First-principles data

Task: estimate the rev-vdW-DF2 result for the band of the antisymmetric C-H stretch of CH3 bonded to C (one mode per cell) at the reacting site after the step Hf-O-H* + ZnEt2 → Hf-O-ZnEt* + C2H6 (earlier: HfCl4 binds at O-H and loses Cl as HCl, then H2O replaces the grafted group's Cl with OH, releasing HCl (three times)) on α-cristobalite SiO₂(101) surface with 4.9 single silanol groups per nm² (1.6 nm² cell) (remark: such values missed their lab check in r2SCAN+rVV10; the product may have lower forms).
Answer: band position (harmonic approximation) 3007 1/cm

Task: estimate the rev-vdW-DF2 result for the band of the scissor of NH2 bonded to Hf and Si (mixed with the scissor of NH2 bonded to Hf; 3 modes per cell) at the reacting site after the step N-HfCl2(NH2)* + NH3 → N-HfCl(NH2)2* + HCl (earlier: HfCl4 binds at N-H and loses Cl as HCl, then NH3 replaces the grafted group's Cl with NH2, releasing HCl) on β-Si3N4(0001) with 6.0 NH2 and 6.0 NH per nm² (1.5 nm² cell) (remark: such values missed their lab check in r2SCAN+rVV10; the product may have lower forms).
Answer: intensity-weighted average harmonic wavenumber 1526 1/cm